DFT results

monoclinic ordered Ge₀.₅Si₀.₅O₂ (space group No. 5) by SevenNet-0+D3(BJ) (machine-learned potential) -> ΔHf -2.25 eV atom⁻¹